Simulation summary

## amorphous MoO3 with 4.1 OH/nm² (model of the native oxide on Mo), reaction C2H3O2* + H2O → AcOH + OH* at a full inhibitor layer of acetic acid (bound by AcOH + OH* → C2H3O2* + H2O; 4.1 per nm²), 1.46 nm² cell, gas at 10 Pa
transition-state theory on r²SCAN+rVV10 results
remark: this method missed its lab check on layers' densities and losses; an upper limit; from a constrained structure, not a true saddle; one patch of a glass that a learned potential made; the loss may only thin the layer; with estimated vibrations
log10 of the net rate per site in s⁻¹, ignoring competing reactions (150 °C): 0.8
log10 of the net rate per site in s⁻¹, ignoring competing reactions (250 °C): 1.3
log10 of the net rate per site in s⁻¹, ignoring competing reactions (350 °C): 1.6
log10 of the net rate per site in s⁻¹, ignoring competing reactions (450 °C): 1.9

## Ru(0001) (clean surface), reaction Ta(NtBu)(NMe2)3 → Ta(NtBu)(NMe2)2* + NMe2* (Ta(NtBu)(NMe2)3 = (tert-butylimido)tris(dimethylamido)tantalum) at a full inhibitor layer of butanethiol (bound by BuSH → C4H9S* + ½ H2; 5.7 per nm²), less one molecule per cell,, 1.57 nm² cell, gas at 10 Pa
transition-state theory on r²SCAN+rVV10 results
remark: not checked against measurements; a structure isn't fully relaxed; from a constrained structure, not a true saddle; the final products' energy is unknown; with estimated vibrations
log10 of the net rate per site in s⁻¹, ignoring competing reactions (150 °C): -64.1
log10 of the net rate per site in s⁻¹, ignoring competing reactions (250 °C): -53.2
log10 of the net rate per site in s⁻¹, ignoring competing reactions (350 °C): -45.7

## amorphous Al2O3 with 7.2 OH per 100 Å² of surface, reaction MoCl5 → MoCl4* + Cl* at a full inhibitor layer of FC6H4NH2 (bound by FC6H4NH2 + OH* → C6H5NF* + H2O; 3.6 per nm²), 1.11 nm² cell, gas at 10 Pa
transition-state theory on optB88-vdW//r²SCAN+rVV10 results
remark: not checked against measurements; an unconfirmed saddle; one patch of a glass that a learned potential made; the adsorbed precursor is ionized, so this holds only at about one per cell; the product can fall back, so it assumes a further step that takes 1 s; the slab has a lower form; with estimated vibrations
log10 of the net rate per site in s⁻¹, ignoring competing reactions (250 °C): -15.5
log10 of the net rate per site in s⁻¹, ignoring competing reactions (400 °C): -15.1
log10 of the net rate per site in s⁻¹, ignoring competing reactions (550 °C): -14.8

## bare TiN(100), reaction [C11H19O2]* + Mo(CO)6 → [C11H19O2]Mo(CO)5* + CO at a full inhibitor layer of 2,2,6,6-tetramethyl-3,5-heptanedione (enol) (bound by Hthd → C11H19O2* + ½ H2; 1.7 per nm²), 1.78 nm² cell, gas at 10 Pa
transition-state theory on optB88-vdW//r²SCAN+rVV10 results
remark: not checked against measurements; from a constrained structure, not a true saddle; its electronic state is in doubt; with estimated vibrations
log10 of the net rate per site in s⁻¹, ignoring competing reactions (150 °C): -23.5
log10 of the net rate per site in s⁻¹, ignoring competing reactions (250 °C): -19.4
log10 of the net rate per site in s⁻¹, ignoring competing reactions (350 °C): -16.6

## amorphous HfO2 with 6.7 OH per 100 Å² of surface, reaction O-H* + InMe3 → O-InMe2* + CH4 (InMe3 = trimethylindium) at a full inhibitor layer of (dimethylamino)trimethylsilane (bound by SiMe3(NMe2) + H* → SiC3H9* + C2H7N; 2.5 per nm²), less one molecule per cell,, 1.19 nm² cell, gas at 10 Pa
transition-state theory on HSE06-D3(BJ)//r²SCAN+rVV10 results
remark: not checked against measurements; one patch of a glass that a learned potential made; with estimated vibrations
log10 of the net rate per site in s⁻¹, ignoring competing reactions (150 °C): 1.6
log10 of the net rate per site in s⁻¹, ignoring competing reactions (250 °C): 1.2
log10 of the net rate per site in s⁻¹, ignoring competing reactions (350 °C): 0.6

## Cu(111) (clean surface), reaction SiH2(NEt2)2 → SiH(NEt2)2* + H* (SiH2(NEt2)2 = bis(diethylamino)silane) at a full inhibitor layer of butanethiol (bound by BuSH → C4H9S* + ½ H2; 6.1 per nm²), 1.48 nm² cell, gas at 10 Pa
transition-state theory on rev-vdW-DF2//r²SCAN+rVV10 results
remark: not checked against measurements; a surface atom is drawn up, over an unknown barrier; from a constrained structure, not a true saddle; its electronic state is in doubt; the final products' energy is unknown; with estimated vibrations
log10 of the net rate per site in s⁻¹, ignoring competing reactions (150 °C): -39.7
log10 of the net rate per site in s⁻¹, ignoring competing reactions (250 °C): -32.7
log10 of the net rate per site in s⁻¹, ignoring competing reactions (350 °C): -27.8

## amorphous SiO2 with 4.1 OH per nm², reaction O-[C3H9Si]* + AlHMe2 → O-AlHMe* + [C3H9Si]Me (AlHMe2 = hydridodimethylaluminium) at a full inhibitor layer of (dimethylamino)trimethylsilane (bound by SiMe3(NMe2) + H* → SiC3H9* + C2H7N; 2.8 per nm²), 1.45 nm² cell, gas at 10 Pa
transition-state theory on optB88-vdW//r²SCAN+rVV10 results
remark: not checked against measurements; one patch of a glass that a learned potential made; the slab has a lower form; with estimated vibrations
log10 of the net rate per site in s⁻¹, ignoring competing reactions (150 °C): -9.5
log10 of the net rate per site in s⁻¹, ignoring competing reactions (250 °C): -8.1
log10 of the net rate per site in s⁻¹, ignoring competing reactions (350 °C): -7.1

## Mo(110) (clean surface), reaction Si(OH)(OtBu)3 → Si(OH)(OtBu)2* + OtBu* (Si(OH)(OtBu)3 = tris(tert-butoxy)(hydroxy)silane) at a full inhibitor layer of (dimethylamino)trimethylsilane (bound by SiMe3(NMe2) → SiC5H14N* + ½ H2; 2.0 per nm²), 1.54 nm² cell, gas at 10 Pa
transition-state theory on r²SCAN+rVV10 results
remark: not checked against measurements; a higher saddle may lie on the way; a product has no bond to the surface, and might desorb; from a constrained structure, not a true saddle; other bonds change too; the inhibitors move aside, over an unknown barrier; the product can fall back, so it assumes a further step that takes 1 s; with estimated vibrations
log10 of the net rate per site in s⁻¹, ignoring competing reactions (150 °C): -40.4
log10 of the net rate per site in s⁻¹, ignoring competing reactions (250 °C): -35.9
log10 of the net rate per site in s⁻¹, ignoring competing reactions (350 °C): -32.8

## Rh(111) (clean surface), reaction [C6H6N]* + Ru(tmm)(CO)3 → [C6H6N]Ru(tmm)(CO)2* + CO (Ru(tmm)(CO)3 = tricarbonyl(trimethylenemethane)ruthenium) at a full inhibitor layer of aniline (bound by aniline → C6H6N* + ½ H2; 3.0 per nm²), 0.99 nm² cell, gas at 10 Pa
transition-state theory on r²SCAN+rVV10 results
remark: not checked against measurements; an unconfirmed saddle; r2SCAN+rVV10's magnetism here may be an artefact; with estimated vibrations
log10 of the net rate per site in s⁻¹, ignoring competing reactions (150 °C): -17.1
log10 of the net rate per site in s⁻¹, ignoring competing reactions (250 °C): -14.3
log10 of the net rate per site in s⁻¹, ignoring competing reactions (350 °C): -12.4

## amorphous Si2N2O with 1.7 NH2, 3.4 OH and 3.4 NH per nm², reaction N-H* + Mo(PhEt)2 → N-Mo(PhEt)(PhEt·H)* (Mo(PhEt)2 = bis(ethylbenzene)molybdenum), 1.18 nm² cell, gas at 10 Pa
transition-state theory on HSE06-D3(BJ)//r²SCAN+rVV10 results
remark: r2SCAN+rVV10 missed its lab check on sticking probabilities; a lower path may exist; crowded by its periodic images; its edge-sharing tetrahedra may be unusually reactive; one patch of a glass that a learned potential made; the product can fall back, so it assumes a further step that takes 1 s; the slab has a lower form; with estimated vibrations
log10 of the net rate per site in s⁻¹, ignoring competing reactions (150 °C): -26.2
log10 of the net rate per site in s⁻¹, ignoring competing reactions (250 °C): -24.0
log10 of the net rate per site in s⁻¹, ignoring competing reactions (350 °C): -22.6
log10 of the net rate per site in s⁻¹, ignoring competing reactions (450 °C): -21.5

## W(110) (clean surface), reaction Hf(NMe2)4 → Hf(NMe2)3* + NMe2* (Hf(NMe2)4 = tetrakis(dimethylamido)hafnium) at a full inhibitor layer of (3-aminopropyl)triethoxysilane (bound by APTES → SiC7H18NO2* + C2H5O*; 1.3 per nm²), 1.48 nm² cell, gas at 10 Pa
transition-state theory on r²SCAN+rVV10 results
remark: not checked against measurements; a product has no bond to the surface, and might desorb; an unconfirmed saddle; the product can fall back, so it assumes a further step that takes 1 s; the reference layer relaxed to a lower form; with estimated vibrations
log10 of the net rate per site in s⁻¹, ignoring competing reactions (150 °C): -31.9
log10 of the net rate per site in s⁻¹, ignoring competing reactions (250 °C): -27.2
log10 of the net rate per site in s⁻¹, ignoring competing reactions (350 °C): -24.7

## uncovered cubic TaN(100) in a distorted form, reaction Hf(NMe2)4 → C8H23HfN4* + H* (by C-H scission, on the surface's metal atoms; Hf(NMe2)4 = tetrakis(dimethylamido)hafnium) at a full inhibitor layer of bis(dimethylamino)dimethylsilane (bound by SiMe2(NMe2)2 → SiC4H12N* + C2H6N*; 1.3 per nm²), less one molecule per cell,, 1.54 nm² cell, gas at 10 Pa
transition-state theory on rev-vdW-DF2//r²SCAN+rVV10 results
remark: not checked against measurements; its electronic state is in doubt; the ideal slab's distortion is peculiar to this cell; with estimated vibrations
log10 of the net rate per site in s⁻¹, ignoring competing reactions (150 °C): 4.1
log10 of the net rate per site in s⁻¹, ignoring competing reactions (250 °C): 4.1
log10 of the net rate per site in s⁻¹, ignoring competing reactions (350 °C): 4.0

## bare NiAl(110), reaction [C4H9S]* + MoCl5 → Cl* + [C4H9S]MoCl4 at a full inhibitor layer of butanethiol (bound by BuSH → C4H9S* + ½ H2; 6.5 per nm²), 0.92 nm² cell, gas at 10 Pa
transition-state theory on rev-vdW-DF2//r²SCAN+rVV10 results
remark: not checked against measurements; an inhibitor lifts off the surface, over an unknown barrier; from a constrained structure, not a true saddle; includes a rearrangement of the surface; the adsorbed precursor is ionized, so this holds only at about one per cell; the separated products may be too high; the top is only an upper limit; the top may be a constrained point on the way into the layer; with estimated vibrations
log10 of the net rate per site in s⁻¹, ignoring competing reactions (250 °C): -14.1
log10 of the net rate per site in s⁻¹, ignoring competing reactions (400 °C): -11.1
log10 of the net rate per site in s⁻¹, ignoring competing reactions (550 °C): -9.1

## OH-covered wurtzite CoO(0001) (5.7 bridging OH/nm²) as a model for the native oxide on Co, reaction O-H* + Ru(cymene)(chd) → O-Ru(cymene)(chd·H)* (Ru(cymene)(chd) = (1,3-cyclohexadiene)(p-cymene)ruthenium), 1.40 nm² cell, gas at 10 Pa
transition-state theory on r²SCAN+rVV10 results
remark: this method missed its lab check on sticking probabilities; a lower path may exist; the product can fall back, so it assumes a further step that takes 1 s
log10 of the net rate per site in s⁻¹, ignoring competing reactions (150 °C): -5.6
log10 of the net rate per site in s⁻¹, ignoring competing reactions (250 °C): -7.6
log10 of the net rate per site in s⁻¹, ignoring competing reactions (350 °C): -8.9
log10 of the net rate per site in s⁻¹, ignoring competing reactions (450 °C): -9.9